[rVV10] tetragonal Ta₃S₂ [I4/mmm, no. 139]: single-crystal elastic constant C33 = 60.97 GPa, single-crystal elastic constant C44 = 23.87 GPa, Hill-averaged Poisson ratio = 0.225
[r²SCAN+D3(BJ)] rhombohedral LuFClI [R3m, no. 160]: single-crystal elastic constant C33 = 27.02 GPa, single-crystal elastic constant C44 = 6.44 GPa, Hill-averaged Poisson ratio = 0.293